DFT-r2SCAN predicts that CdLa2 (Cmcm, orthorhombic) has a density of electronic states g(E) within roughly 0.2 eV on either side of the Fermi level of 1.020 states/eV per atom, a G_Hill of 17.37 GPa, a Young's modulus (Voigt–Reuss–Hill average) of 45.01 GPa, a Poisson's ratio (Voigt–Reuss–Hill average) of 0.295, a longitudinal sound speed in the polycrystalline material of 3.024 km s⁻¹ and a polycrystalline transverse sound velocity of 1.630 km s⁻¹. DFT-PBEsol gives Hg3Sn2Se4Te (R3m) (remark: doubtful) a density of electronic states g(E) within roughly 0.2 eV on either side of the Fermi level of 0.350 states/eV per atom. DFT (LDA) predicts that SrCa2Zn (P4mm) has a density of electronic states g(E) within roughly 0.2 eV on either side of the Fermi level of 0.926 states/eV per atom and an average vF of 3.053 10⁵ m/s. DFT-r2SCAN predicts that NbMoN (P4/nmm, tetragonal) has a density of electronic states g(E) within roughly 0.2 eV on either side of the Fermi level of 0.294 states/eV per atom. DFT-PBEsol predicts that NbRu3 (I4/mmm, tetragonal) has a density of electronic states g(E) within roughly 0.2 eV on either side of the Fermi level of 1.044 states/eV per atom, an average vF of 4.684 10⁵ m/s, a Drude ħω_p (rms average over x, y and z) of 7.220 eV, a ħω_p,ab of 7.144 eV, a free-carrier plasma energy in the c direction of 7.371 eV and a directionally averaged resistivity–mean free path product of 5.506 10⁻¹⁶ Ω m². r²SCAN-L predicts that ZrTiV2Si2 (P4mm, tetragonal) has a density of electronic states g(E) within roughly 0.2 eV on either side of the Fermi level of 0.515 states/eV per atom. DFT-r2SCAN gives CuAl7 (P-1, triclinic) (on the lattice of AgAl7) a density of electronic states g(E) within roughly 0.2 eV on either side of the Fermi level of 0.342 states/eV per atom. DFT-HSE06 predicts that TaMoInC (P-6m2, hexagonal) has a density of electronic states g(E) within roughly 0.2 eV on either side of the Fermi level of 0.368 states/eV per atom, a G_Hill of 97.87 GPa, a Young's modulus (Voigt–Reuss–Hill average) of 248.7 GPa, a second-order elastic constant C11 of 300.9 GPa, a second-order elastic constant C12 of 86.00 GPa and a second-order elastic constant C13 of 141.4 GPa. DFT-r2SCAN predicts that Ag2Cu (P63/mmc, hexagonal) has a density of electronic states g(E) within roughly 0.2 eV on either side of the Fermi level of 0.266 states/eV per atom, a Drude ħω_p (rms average over x, y and z) of 8.837 eV, a ħω_p,ab of 8.894 eV, a free-carrier plasma energy in the c direction of 8.722 eV, a directionally averaged resistivity–mean free path product of 8.353 10⁻¹⁶ Ω m² and a (ρλ)_ab of 8.132 10⁻¹⁶ Ω m². LAK gives TiNiCuSi2 (I-4m2, tetragonal) a density of electronic states g(E) within roughly 0.2 eV on either side of the Fermi level of 0.365 states/eV per atom. DFT-PBEsol predicts that Zr3HfCN3 (I4mm, tetragonal) has a density of electronic states g(E) within roughly 0.2 eV on either side of the Fermi level of 0.279 states/eV per atom, a G_Hill of 173.4 GPa, a Young's modulus (Voigt–Reuss–Hill average) of 426.9 GPa, a second-order elastic constant C11 of 573.0 GPa, a second-order elastic constant C12 of 117.0 GPa and a second-order elastic constant C13 of 108.8 GPa. r²SCAN+SOC predicts that GaInNAs (Pmn21, orthorhombic) (-2% biaxial strain in the (001) plane) has a density of electronic states g(E) within roughly 0.2 eV on either side of the Fermi level of 0.018 states/eV per atom, a ΔE vs. the undeformed cell of 6.432 meV atom⁻¹ and a mean in-plane normal stress in the tension-positive convention of -2.804 GPa. Experiment gives unstrained Fe3Ga (Fm-3m) an ordered moment of 2.18 μB (for Fe, 298 K, site D). TM predicts that Fe3Ga (Immm) (+2% uniaxial strain along [010]) has a density of electronic states g(E) within roughly 0.2 eV on either side of the Fermi level of 0.532 states/eV per atom, an average vF of 4.049 10⁵ m/s, a spin polarization around the Fermi energy of -18.98 % and a highest spin moment of any atom of 2.428 Bohr magnetons. DFT-HSE06 predicts that Ir2ZnGa (P4/mmm, tetragonal) has a density of electronic states g(E) within roughly 0.2 eV on either side of the Fermi level of 0.183 states/eV per atom, an average vF of 11.32 10⁵ m/s, a G_Hill of 113.5 GPa, a Young's modulus (Voigt–Reuss–Hill average) of 293.9 GPa, a second-order elastic constant C11 of 379.2 GPa and a second-order elastic constant C12 of 173.8 GPa. DFT-PBEsol gives Li4Pd4Ge (I4/mmm, tetragonal) a density of electronic states g(E) within roughly 0.2 eV on either side of the Fermi level of 0.443 states/eV per atom, a second-order elastic constant C11 of 212.5 GPa, a second-order elastic constant C12 of 40.31 GPa, a second-order elastic constant C13 of 65.77 GPa, a second-order elastic constant C33 of 120.8 GPa and a second-order elastic constant C44 of 53.35 GPa. optB86b-vdW gives Sr2Au3Ga (Pmm2, orthorhombic) a density of electronic states g(E) within roughly 0.2 eV on either side of the Fermi level of 0.594 states/eV per atom. DFT (LDA) predicts that BaCuAl3 (I4mm, tetragonal) has a density of electronic states g(E) within roughly 0.2 eV on either side of the Fermi level of 0.453 states/eV per atom. DFT-HSE06 predicts that Pd5Li (Cmmm, orthorhombic) has a density of electronic states g(E) within roughly 0.2 eV on either side of the Fermi level of 0.727 states/eV per atom. AM05 gives MgYZn2In (I-4m2, tetragonal) a density of electronic states g(E) within roughly 0.2 eV on either side of the Fermi level of 0.506 states/eV per atom. DFT-PBEsol predicts that Zr2Ti2PbSb (I4mm, tetragonal) has a density of electronic states g(E) within roughly 0.2 eV on either side of the Fermi level of 0.843 states/eV per atom. HSE12 predicts that Hf2AlO (P63/mmc, hexagonal) has a density of electronic states g(E) within roughly 0.2 eV on either side of the Fermi level of 0.333 states/eV per atom. vdW-DF3-opt1 predicts that ScRhPdCu (Pmmm) has a density of electronic states g(E) within roughly 0.2 eV on either side of the Fermi level of 0.532 states/eV per atom and an average vF of 4.257 10⁵ m/s. r²SCAN+rVV10 predicts that Nb2ZnC (P63/mmc) (-1% biaxial strain in the (10-10) plane) has a density of electronic states g(E) within roughly 0.2 eV on either side of the Fermi level of 0.328 states/eV per atom, a ΔE vs. the undeformed cell of 2.749 meV atom⁻¹ and a mean in-plane normal stress in the tension-positive convention of -3.128 GPa. DFT (LDA) predicts that TaIrRhZn (I-4m2, tetragonal) (+1.5% uniaxial strain along [001]) has a density of electronic states g(E) within roughly 0.2 eV on either side of the Fermi level of 0.320 states/eV per atom, an average vF of 6.994 10⁵ m/s, a ΔE vs. the undeformed cell of 1.805 meV atom⁻¹ and a tension-positive uniaxial stress of 2.497 GPa.